DFT results

| formula | space group | system | functional | remark | result |
|---|---|---|---|---|---|
| uncovered (111) face of CoSi$_{2}$ with a terminal silicon–cobalt–silicon trilayer | - | surface Si atom (bonded to 3 Co and 3 Si, and to O of the adsorbate; level with the adsorbate-free surface's top heavy atom) beside intact adsorbed AlMe2(OiPr), 0.91 nm⁻² coverage | PBEsol ΔSCF on r2SCAN+rVV10 geometries | its lab check passed, but had no case like this; at best metastable, as a reacted form is lower | core-level Si 2p3/2 binding energy (from the Fermi level, calibrated to one measured line) 99.82 eV; core-level Si 2p3/2 binding-energy shift (relative to the substrate's own line) 0.25 eV |
| hydroxylated ($\bar{1}$11) surface of monoclinic ZrO$_{2}$, with 4.5 bridging OH groups per nm² | - | tetrakis(dimethylamido)hafnium adsorbed, in-plane cell area 1.33 nm² | r2SCAN+rVV10 | includes a rearrangement of the surface | shortest distance from the molecule's Hf to the surface's O 2.16 Å; shortest distance from the molecule's N to the surface's Zr 2.42 Å; shortest distance from the molecule's N to the surface's H 1.93 Å; elongation of the molecule's most stretched Hf-N bond on adsorption 14 %; net Bader charge of the adsorbed molecule 0.07 e |
| cubic iridium (Ir) | Fm$\bar{3}$m, no. 225 | carbon interstitial at an intrinsic-type stacking fault with (111) fault plane | RPBE on r2SCAN geometries | not checked against measurements | segregation energy (on the lowest site in the fault, negative if bound) 0.143 eV; segregation energy (on the lowest site near the fault, negative if bound) 0.014 eV |
| gas-phase dipolar dissociation e⁻ + TiF$_{2}$(NH$_{3}$) → TiF$_{2}$⁻ + NH$_{3}$⁺ + e⁻ | - | - | r2SCAN-D4//ωB97X-D3(BJ) | not checked against measurements | thermochemical threshold energy at 0 K 10.28 eV |